DFT results

Formula; Symmetry; Case; Method; Remark; Result
In-Ga-Zn oxide (amorphous, 2:1:2 metal atomic ratio); -; O atom (bonded to 1 In and 3 Zn at 1.91 to 2.11 Å), pristine structure from quench run 3; LAK on r2SCAN geometries; "such values missed their lab check; a learned potential made the glass"; ¹⁷O quadrupole coupling constant (C_Q) -1.17 MHz
CH3CHO(a) → CH2CHO(a) + H(a) on the Cu(111) facet; -; -; harmonic transition-state theory on RPBE//rev-vdW-DF2; -; "log10 of the reverse reaction rate per site in s⁻¹ at unit coverages and 300 °C 7.2; log10 of the reactive sticking probability at 300 °C -17.4"
WCl5···cyclo[OSiH2OSiH2] reactant complex leading to W(OSiH2OSiH2Cl)Cl4 in the gas phase; -; "doublet; second reactant: a molecular model of a siloxane ring of two Si; surface modeled: silica"; ωB97X-D3(BJ); -; "interatomic distance R(W-Cl) for the bond cleaved during the reaction 2.33 Å; bond order (Mayer) of the W–Cl bond broken on going from reactants to products 0.97; interatomic distance R(Si-O) for the bond cleaved during the reaction 1.72 Å; bond order (Mayer) of the Si–O bond broken on going from reactants to products 0.80; W–O separation for the bond created by the reaction 2.10 Å; Mayer bond order of the new W–O bond made by the reaction 0.41"
fluorine substituting for oxygen in amorphous indium gallium zinc oxide (In:Ga:Zn = 2:3:1); -; nearest neighbors of the original O atom: Ga (1.86 Å), Zn (2.05 Å), In (2.10 Å), In (2.30 Å), EF = EC, vs. ½F2 and ½O2; DD-PBE0; "a learned potential made the glass; not checked against measurements; one site in one model"; "formation energy at charge +1 -0.26 eV; formation energy at charge -1 1.22 eV"
clean Mo(110); -; "reaction MoO2Cl2 → MoO2Cl* + Cl* at a full inhibitor layer of diethyl sulfide (bound by Et2S → C2H5S* + C2H5*; 2.6 per nm²), less one molecule per cell,, 10 Pa gas pressure, 1.54 nm² cell"; transition-state theory on rev-vdW-DF2//r2SCAN+rVV10; "not checked against measurements; an upper limit; the reference layer relaxed to a lower form; with estimated vibrations"; log10 of the reaction probability per surface collision at 400 °C 0.0
Rh grown pseudomorphically on Ag(100); -; 2 atomic layers; r2SCAN+rVV10; -; "work function 4.51 eV; closest film–substrate contact to Ag, first film layer 2.85 Å; Bader charge q per atom, first atomic layer -0.01 e; absolute Hirshfeld spin moment per atom of the top layer 1.49 Bohr magnetons; εd − EF (top layer) -1.81 eV"
SiF3⁻ + NH3 channel of dissociative attachment to SiF3(NH3) in the gas phase; -; -; PBE0-D3(BJ)//ωB97X-D3(BJ); not checked against measurements; minimum energy thermochemically required for the reaction at 0 K -1.79 eV
OH adlayer on the Ni/Si-terminated NiSi(010) surface (b < a < c); -; A = 1.16 nm²; optB88-vdW//rev-vdW-DF2; "not checked against measurements; the surface itself rearranges"; "mean reaction energy per adsorbate for forming the adlayer from H2O(g) and H2(g), at 8.7 nm⁻² -1.24 eV; mean reaction energy per adsorbate for forming the adlayer from H2O(g) and H2(g), at 10.4 nm⁻² -1.11 eV; mean reaction energy per adsorbate for forming the adlayer from H2O(g) and H2(g), at 12.1 nm⁻² -1.01 eV"
CH3CH2CH2CH2(ads) on Al3Ti(110) with Al termination; -; -; rev-vdW-DF2; this method missed its lab check; formation energy (reference species: CH4(g), H2(g)) 2.30 eV
the reaction Al(N(CH3)2)2* + IrF6* → Al(N(CH3)2)2F* + IrF5* on Al/Ir-terminated IrAl(110); -; -; r2SCAN+rVV10//rev-vdW-DF2; "this method puts whole depositions too far uphill; the surface itself rearranges"; energy change of the surface reaction, each species adsorbed on its own -2.79 eV
the reactant complex of the gas-phase protolysis Ni(tmeda)Cl2 + CH3OH → Ni(tmeda)(CH3O)Cl + HCl; -; "triplet; tmeda: tetramethylethylenediamine"; PBE0-D3(BJ)//ωB97X-D3(BJ); not checked against measurements; enthalpy relative to the separated reactants at 298 K -52.6 kJ mol⁻¹
interstitial H near the a-Al2O3/a-In3GaZn2O8 interface; -; d = 5.3 Å from interface 1 into a-In3GaZn2O8, bonding: 1 O (q = +1), 1 In + 1 Zn (q = -1); HSE06 hybrid DFT; "one site in one model; shallow levels aren't counted"; lowest-formation-energy charge state across the whole amorphous In3GaZn2O8 band gap 1 e
rutile-structured TiO2 with Ti-site co-substitution of 1 In and 1 P per 8-f.u. supercell; -; energetically most favorable arrangement found, stress-free monoclinic cell (Cm); r2SCAN+rVV10; not checked against measurements; "P effective coordination number 4.9; maximum P displacement from the ideal position 0.38 Å; ⟨In–X⟩ bond length 2.119 Å; shortest In–X bond (X = any bonded atom) 2.096 Å; In effective coordination number 6; maximum In displacement from the ideal position 0.09 Å"
the 180° domain wall on (010) in polar orthorhombic (Pca21) HfO2; -; with the tetragonal pattern kept and the polar layers in register; r2SCAN+rVV10; not checked against measurements; "domain wall formation energy per unit area 420.1 mJ/m²; rigid-wall hopping barrier for one step, O staying in its cation tetrahedron 80.1 mJ/m²; lattice depinning field of a rigid domain wall at 0 K for the path keeping oxygen in its cation tetrahedron 4.8 MV/cm; polarization change across the domain wall, O staying in its cation tetrahedron 108.0 μC/cm²; expansion perpendicular to the domain wall 9 pm"
gas-phase reaction H2O + cyclo[OSiH2OSiH2] → HOSiH2OSiH2OH; -; "second reactant: a molecular model of a siloxane ring of two Si; surface modeled: silica"; ωB97M-V//ωB97X-D3(BJ); -; "Eckart tunneling correction factor for the highest transition state at 100 °C 1.2; Eckart tunneling correction factor for the highest transition state at 200 °C 1.1; Eckart tunneling correction factor for the highest transition state at 300 °C 1.1; Eckart tunneling correction factor for the highest transition state at 400 °C 1.1"
non-crystalline Si3N4 with 4.3 surface NH2 and 4.3 surface NH per square nanometer; -; "reaction [C4H7O2]* + Mo(CO)6 → [C4H7O2]Mo(CO)5* + CO at a full inhibitor layer of butanoic acid (bound by nPrCOOH + NH2* → C4H7O2* + NH3; 4.3 per nm²), less one molecule per cell,, supercell area of 1.16 nm²"; r2SCAN+rVV10; "one patch of a glass that a learned potential made; the slab has a lower form"; "Bader charge of the reacting O atom at the transition state -1.25 e; Bader charge of the reacting Mo atom at the transition state 1.46 e; Bader charge of the reacting C atom at the transition state 1.19 e"
polar orthorhombic (Pca21) HfO2 with Al on 12.5% of the cation sites and compensating vacancies on 3.12% of the O sites; -; single-domain (001) epitaxial film at 0% in-plane biaxial strain, single Hf28Al4O62 SQS, 1 ∥ long axis, 3 ∥ polarization defined relative to the fluorite phase; DFT-LDA; "not checked against measurements; a more distorted form of the stress-free polar phase is lower"; "C11 309 GPa; C22 375 GPa; C33 365 GPa; C23 126 GPa; C13 93 GPa; C12 125 GPa"
(3-aminopropyl)triethoxysilane adsorbed on Si0.5Ge0.5(100)-(2×1), with one H on each dimer atom; -; not dissociated, surface concentration 0.41E14 cm-2; HSE06-D3//r2SCAN+rVV10; "not checked against measurements; one random arrangement of the alloy"; adsorption energy, defined as E(adsorbate/surface) − E(surface) − E(free adsorbate) -0.76 eV
YCuP2; P4/nmm; r2SCAN structure; LAK + Boltzmann transport with a constant relaxation time; "the same calculation in r2SCAN missed its lab check on Hall coefficients for a constant mean free path; the mean Hall coefficient's sign depends on the scattering that is assumed; so anisotropic that a polycrystal's value can lie far from the mean; numerically unsure, as it hardly conducts in one direction"; "ordinary Hall coefficient for B ∥ a and ωcτ ≪ 1 at 295 K (RH < 0 for electrons) -6.39 ×10⁻¹⁰ m³/C; initial slope dρ_H/dB of the ordinary Hall resistivity at 295 K for B ∥ c (negative if electron-like) 0.801 ×10⁻¹⁰ m³/C; orientationally averaged weak-field ordinary Hall coefficient at 295 K -3.99 ×10⁻¹⁰ m³/C"
amorphous TiO2 with 4.1 OH/nm²; -; "tetrakis(dimethylamido)hafnium adsorbed on a full inhibitor layer of aniline (bound by aniline + OH* → C6H6N* + H2O; 2.7 per nm²), supercell area of 1.46 nm²"; r2SCAN+rVV10; one patch of a glass that a learned potential made; "shortest distance from the molecule's Hf to the surface's O 2.24 Å; shortest distance from the molecule's N to the surface's Ti 2.11 Å; h(Hf) of the precursor above the uppermost heavy atom of the unperturbed layer -1.8 Å; q_Bader of the adsorbed molecule 0.21 e"
antiperovskite La3InC; -; relaxed using the r2SCAN functional; r2SCAN with spin–orbit coupling + Boltzmann transport with a constant mean free path; not checked against measurements; "three-axis-averaged transverse orbital Δρ/ρ(0) at Bℓ = 100 T nm (ℓ the mean free path) 4.5 %; three-axis-averaged transverse orbital Δρ/ρ(0) at Bℓ = 1000 T nm (ℓ the mean free path) 99 %; orbital Δρ∥/ρ0 averaged over three axes at Bℓ = 100 T·nm 2.2 %; orbital Δρ∥/ρ0 averaged over three axes at Bℓ = 1000 T·nm 21 %"
4H-SiC; P63mc; Al on C's site, 4H polytype, hexagonal (h) C site, charge +1, 2 unpaired electrons, no free-carrier scattering, 1e20 defects/cm³, averaged over directions; HSE06 (partly with r2SCAN force constants) + T-matrix and Boltzmann transport; "the same calculation in r2SCAN missed its lab check on dopants that give free carriers; leaves out scattering by the defect's spin or reorientation; from a small supercell, whose images affect the defect strongly"; κ_lat at 300 K with the defects modeled as pure mass disorder 408 W m-1 K-1
amorphous SiO2 with 4.1 OH/nm²; -; "reaction O-[C4H12NSi]* + Hf(NO3)4 → O-Hf(NO3)3* + [C4H12NSi]NO3 at a full inhibitor layer of bis(dimethylamino)dimethylsilane (bound by SiMe2(NMe2)2 + H* → SiC4H12N* + C2H7N; 2.1 per nm²), supercell area of 1.45 nm²"; HSE06-D3(BJ)//r2SCAN+rVV10; "not checked against measurements; one patch of a glass that a learned potential made; the slab has a lower form"; "transition-state energy referenced to the reactants at infinite separation 2.16 eV; activation barrier from the adsorbed state 2.67 eV; reaction energy from the separated reactants to the adsorbed products 0.50 eV; reaction energy including product desorption, relative to the separated reactants 0.58 eV"
ferroelectric LiTaO3; R3c; Mo on Li's site; HSE06 hybrid DFT; "less sure for a partly filled d or f shell; the host's gap is unsure"; "transition level ε(4+/3+) measured from the VBM 2.73 eV; transition level ε(4+/3+) measured down from the CBM 2.75 eV; transition level ε(3+/2+) measured from the VBM 3.09 eV; transition level ε(3+/2+) measured down from the CBM 2.40 eV; transition level ε(2+/+) measured from the VBM 4.33 eV; transition level ε(2+/+) measured down from the CBM 1.16 eV"